First-principles data

clean Si(001)-2×1, strained by +1.5% in its plane, reaction PH3(g) → PH2* + H* (dissociative adsorption) at the two atoms of one dimer (bare Si and bare Si), 2.44 nm² cell / RPBE//r²SCAN+rVV10 (remark: not checked against measurements) / ΔE_ads before reaction (negative if bound): -0.73 eV / reaction energy relative to the separated reactants: -1.80 eV
OH-terminated amorphous SiO2 (4.1 OH nm⁻²), etch step (*O)3SiF + Cl2(g) → (*O)2SiClF + *OCl (Cl2 breaking the Si-O back bond), at the Si that starts bonded to F at 1.58, O at 1.60, O at 1.61 and O at 1.63 Å, whose 1.63 Å bond breaks, 1.45 nm² cell / HSE06-D3(BJ)//r²SCAN+rVV10 with a ωB97M-V cluster correction (remark: not checked against measurements; one patch of a glass that a learned potential made; one site of one small amorphous model; the reference surface relaxed to a lower form; the surface is metastable, as it has a lower form) / energy of adsorption before reaction (negative = favourable): -0.44 eV / reaction energy from separated reactants to product: 0.66 eV